Computed values

[r²SCAN] Ni2Al3 (P-3m1), N trapped at a vacancy of Ni (remark: not checked against measurements; the lowest interstitial has a host atom off its site, which may take a high barrier to reach; in the undisturbed crystal it would dissolve less, bind to vacancies more strongly and perhaps move faster): log10 of the vacancies per host atom needed to trap half of the N (100 °C) = -16.4, log10 of the vacancies per host atom needed to trap half of the N (400 °C) = -8.8, log10 of the vacancies per host atom needed to trap half of the N (800 °C) = -5.3